Crystal; Space group; System; Theory; Remark; Result
Zn2SnO4 (zinc orthostannate); P4_122, #91; Pd_Sn; G0W0 from r2SCAN + r2SCAN relaxation energies; "less sure for a partly filled d or f shell; the host's gap may be too narrow; not converged with the cell's size; not checked against measurements"; "(+/0) level relative to the valence band maximum 0.44 eV; (0/−) level relative to the valence band maximum 3.43 eV"
silver interstitial in amorphous HfSiO4; -; mean over cells' lowest sites; DD-PBE0 on r2SCAN geometries; "not checked against measurements; a learned potential made the glass"; "(2+/+) level relative to the valence band maximum 1.41 eV; (+/−) level relative to the valence band maximum 5.35 eV"